Simulation summary

DFT (LDA) gives monoclinic Ba3Au4Cu2(110) (space group C2/m) (8.5 Å film) a DOS within ~0.2 eV of EF of 0.361 states/eV per atom. DFT (r2SCAN) gives rhombohedral Hf3ZrCN2(11-20) (space group R3m) (8.0 Å film) a DOS within ~0.2 eV of EF of 0.481 states/eV per atom. HSE12s predicts that the (001) surface of AgZn4 (space group C2/m) (11.0 Å film) has a DOS within ~0.2 eV of EF of 0.214 states/eV per atom. hybrid DFT (HSE06) predicts that tetragonal Pt5Cu(110) (space group P4/mmm) (5.8 Å film) (remark: doubtful) has a DOS within ~0.2 eV of EF of 0.733 states/eV per atom. SG4 gives a (10-10) film of Y4PdZn2Al (about 7 Å thick ({211} on the underlying cubic axes)) a DOS within ~0.2 eV of EF of 0.902 states/eV per atom. optPBE-vdW gives orthorhombic CaScNi2Al4(010) (space group Amm2) (10.0 Å film) a DOS within ~0.2 eV of EF of 0.624 states/eV per atom. hybrid DFT (HSE06) gives monoclinic La4Bi2AsN2(010) (space group C2/m) (6.2 Å film) a DOS within ~0.2 eV of EF of 0.188 states/eV per atom. PBEsol+SOC gives cubic Rh2CoAl(110) (space group Fm-3m) (6.3 Å film) a DOS within ~0.2 eV of EF of 1.308 states/eV per atom, a maximum site-projected spin moment of 2.052 μ_B and a largest magnitude of the atomic orbital moment μL of 0.184 μ_B. r2SCAN+SOC predicts that the (101) surface of Ag9Cu (space group P4/m) (10.1 Å film) has a DOS within ~0.2 eV of EF of 0.274 states/eV per atom. HISS gives HfRuFeGa (space group F-43m) a DOS within ~0.2 eV of EF of 0.406 states/eV per atom, an electron spin polarization in an energy window around EF of -86.17 % and a maximum site-projected spin moment of 1.692 μ_B. WC predicts that tetragonal HfTiSi(101) (space group P4/nmm) (9.9 Å film) has a DOS within ~0.2 eV of EF of 1.214 states/eV per atom. optPBE-vdW predicts that Ca2N2I (space group C2/c) has a DOS within ~0.2 eV of EF of 0.437 states/eV per atom. OFR2 gives monoclinic Pd2NiAu3Sn6(110) (space group C2/m) (8.1 Å film) a DOS within ~0.2 eV of EF of 0.543 states/eV per atom. DFT (r2SCAN) predicts that cubic ScHfIrCo(110) (space group F-43m) (9.0 Å film) has a DOS within ~0.2 eV of EF of 0.550 states/eV per atom, an electron spin polarization in an energy window around EF of -6.91 % and a maximum site-projected spin moment of 1.484 μ_B. HISS predicts that rhombohedral Au2InSn (space group R3m) has a DOS within ~0.2 eV of EF of 0.318 states/eV per atom and a mean Fermi speed of 12.25 10⁵ m/s. DFT (LDA) gives tetragonal Ti3FeIr2 (space group P4/mmm) a DOS within ~0.2 eV of EF of 0.824 states/eV per atom. optB88-vdW gives monoclinic PdAg4Sn(010) (space group C2/m) (4.3 Å film) (remark: doubtful) a DOS within ~0.2 eV of EF of 0.206 states/eV per atom. hybrid DFT (HSE06) predicts that orthorhombic Ba6PdAg5(100) (space group Cmmm) (8.4 Å film) has a DOS within ~0.2 eV of EF of 0.705 states/eV per atom. HSE12s predicts that the (11-20) surface of Hf2InC (space group R3m) (8.2 Å film) has a DOS within ~0.2 eV of EF of 0.502 states/eV per atom. DFT (PBEsol) predicts that tetragonal MgSc5Pt4(110) (space group P4/mmm) (9.4 Å film) (remark: doubtful) has a DOS within ~0.2 eV of EF of 0.784 states/eV per atom. HSEsol gives a nanosheet of tetragonal Ni5SiSe2 (space group I4/mmm) (2 layers) a DOS within ~0.2 eV of EF of 0.387 states/eV per atom. BEEF-vdW gives the (100) surface of Ag2CuSnSe4 (space group I-42m) (11.4 Å film) a DOS within ~0.2 eV of EF of 0.456 states/eV per atom. GAM gives orthorhombic copper germanium telluride(010) (space group Imm2) (12.6 Å film) a DOS within ~0.2 eV of EF of 0.160 states/eV per atom. HISS predicts that tetragonal TiNb4Mo5(101) (space group P4/mmm) (12.5 Å film) has a DOS within ~0.2 eV of EF of 0.629 states/eV per atom.